Computed values

SOGGA run on Zr2AlSi2 in P-1 finished: density of electronic states g(E) within roughly 0.4 eV on either side of the Fermi level = 0.446 states/eV per atom
HSE06 run on Mg3Ag2Al7 in R-3m, neutral aluminum on the silver site, 48-atom host supercell finished: density of electronic states g(E) within roughly 0.4 eV on either side of the Fermi level = 0.291 states/eV per atom
N12 run on 211 MAX phase Nb2AlC finished: density of electronic states g(E) within roughly 0.4 eV on either side of the Fermi level = 0.367 states/eV per atom
r2SCAN-L run on YRuGa5 in P4/mmm finished: density of electronic states g(E) within roughly 0.4 eV on either side of the Fermi level = 0.340 states/eV per atom
HISS run on Mn2FeCoN4 in I-4, Mg substituting for Mn (site 1 of 2), 1 in 8 finished: density of electronic states g(E) within roughly 0.4 eV on either side of the Fermi level = 0.269 states/eV per atom
PBEsol run on Cr4AuGaC2 in P-6m2, Se substituting for C, 1 in 8 (remark: doubtful: the cells may be in different spin or electronic states, so their differences needn't come from the stated change) finished: density of electronic states g(E) within roughly 0.4 eV on either side of the Fermi level = 0.947 states/eV per atom
BEEF-vdW run on Hf2Ti4In2C in I4/mmm finished: density of electronic states g(E) within roughly 0.4 eV on either side of the Fermi level = 1.049 states/eV per atom
PBEsol run on Nb2Cr in I4/mmm, neutral B interstitial, 27-atom cell finished: density of electronic states g(E) within roughly 0.4 eV on either side of the Fermi level = 0.928 states/eV per atom
HSE06 run on L12 MnPt3, iridium atom occupying a platinum lattice site, 16.7% Ir-doped finished: density of electronic states g(E) within roughly 0.4 eV on either side of the Fermi level = 0.510 states/eV per atom, spin polarisation of the electronic states near the Fermi level = 17.61 %, net spin magnetization integrated over the cell = 9.13 μ_B, highest spin magnetic moment among all atomic sites = 4.264 μ_B
LAK run on hexagonal tantalum diboride, yttrium atom occupying a tantalum lattice site, 12.5% Y-doped finished: density of electronic states g(E) within roughly 0.4 eV on either side of the Fermi level = 0.300 states/eV per atom
MS-PBEl run on La2Ni3Pd4 in Fmmm finished: density of electronic states g(E) within roughly 0.4 eV on either side of the Fermi level = 0.901 states/eV per atom
BEEF-vdW run on L12 FePt3 in Pm-3m, hafnium atom occupying a platinum lattice site, 1 in every 24 substituted (remark: not the ground state) finished: density of electronic states g(E) within roughly 0.4 eV on either side of the Fermi level = 0.987 states/eV per atom, spin polarisation of the electronic states near the Fermi level = -44.16 %, highest spin magnetic moment among all atomic sites = 3.159 μ_B
r²SCAN run on Au3Cu12Zn10Ag2 in C2, distant dopant pair (remark: doubtful) finished: density of electronic states g(E) within roughly 0.4 eV on either side of the Fermi level = 0.296 states/eV per atom, defect pairing energy (negative when pairing is favourable) = -0.062 eV
PBEsol run on Zr2ZnAl in I4/mmm finished: density of electronic states g(E) within roughly 0.4 eV on either side of the Fermi level = 0.733 states/eV per atom
r2SCAN+D3(BJ)-ATM run on Sr3MgY3S8 in R-3m, neutral yttrium vacancy, 30-atom host supercell finished: density of electronic states g(E) within roughly 0.4 eV on either side of the Fermi level = 0.276 states/eV per atom
LAK run on NiAs-type SnCu in P63/mmc, Re substituting for Sn, 1 in 16 finished: density of electronic states g(E) within roughly 0.4 eV on either side of the Fermi level = 0.374 states/eV per atom
r2SCAN+SOC run on V7Ge in Pm-3, arsenic atom occupying a germanium lattice site, 1 in every 4 substituted finished: density of electronic states g(E) within roughly 0.4 eV on either side of the Fermi level = 0.949 states/eV per atom
HSE06 run on Nb2PtSi2 in P4/mbm, Au substituting for Pt, 1 in 6 finished: density of electronic states g(E) within roughly 0.4 eV on either side of the Fermi level = 0.440 states/eV per atom
r²SCAN run on Hf2Fe3Sn in P6_3/mmc, neutral iron on the tin site, 36-atom host supercell finished: density of electronic states g(E) within roughly 0.4 eV on either side of the Fermi level = 0.564 states/eV per atom, spin polarisation of the electronic states near the Fermi level = -10.99 %, net spin magnetization integrated over the cell = 32.6 μ_B, highest spin magnetic moment among all atomic sites = 2.722 μ_B
HSE06 run on Ga7AlN5P3 in P3m1, oxygen atom occupying a nitrogen lattice site (site 5 of 5), 1 in every 15 substituted finished: density of electronic states g(E) within roughly 0.4 eV on either side of the Fermi level = 0.045 states/eV per atom
MS0 run on Sr2Pt4CuAl3 in P-4m2 finished: density of electronic states g(E) within roughly 0.4 eV on either side of the Fermi level = 0.426 states/eV per atom
HSE06 run on Mg2ZrRh in P4mm, neutral magnesium vacancy (12-fold site), 32-atom host supercell finished: density of electronic states g(E) within roughly 0.4 eV on either side of the Fermi level = 0.456 states/eV per atom
optPBE-vdW run on Y8PTe4Se3 in R-3m, neutral helium interstitial, 32-atom host supercell finished: density of electronic states g(E) within roughly 0.4 eV on either side of the Fermi level = 0.426 states/eV per atom
r2SCAN+SOC run on NbMoSe3Te in P-3m1, Cl substituting for Te, 1 in 6 finished: density of electronic states g(E) within roughly 0.4 eV on either side of the Fermi level = 0.384 states/eV per atom
r²SCAN run on Sr2Ca6IrPd in Fm-3m, neutral palladium self-interstitial, 30-atom host supercell finished: density of electronic states g(E) within roughly 0.4 eV on either side of the Fermi level = 0.652 states/eV per atom
MVS run on Sc2IrInO8 in Cmmm, neutral scandium vacancy, 24-atom host supercell finished: density of electronic states g(E) within roughly 0.4 eV on either side of the Fermi level = 0.470 states/eV per atom
PBEsol run on Ta5V2C7 in R-3m, tungsten atom occupying a tantalum lattice site (site 3 of 3), 6.67% W-doped finished: density of electronic states g(E) within roughly 0.4 eV on either side of the Fermi level = 0.394 states/eV per atom
r2SCAN+rVV10 run on MoNiSi in Pnma finished: density of electronic states g(E) within roughly 0.4 eV on either side of the Fermi level = 0.668 states/eV per atom
PBEsol run on Ti2MoCo6Ni3 in R3m finished: density of electronic states g(E) within roughly 0.4 eV on either side of the Fermi level = 0.978 states/eV per atom
r²SCAN run on Nb4VC2N3 in Amm2, neutral vanadium vacancy, 50-atom host supercell finished: density of electronic states g(E) within roughly 0.4 eV on either side of the Fermi level = 0.443 states/eV per atom
PBEsol run on Zr2PtSi2Ge in Pmn2_1 finished: density of electronic states g(E) within roughly 0.4 eV on either side of the Fermi level = 0.360 states/eV per atom, Voigt–Reuss–Hill shear modulus = 68.05 GPa, aggregate Young's modulus Y (VRH) = 178.9 GPa, VRH Poisson's ratio = 0.315, polycrystalline longitudinal elastic wave velocity v_l = 5.427 km s⁻¹, S-wave velocity of the polycrystalline material = 2.823 km s⁻¹
r²SCAN run on Ti2Mn2IrCoGe2 in P-4m2, Fe substituting for Co, 1 in 4 finished: density of electronic states g(E) within roughly 0.4 eV on either side of the Fermi level = 0.475 states/eV per atom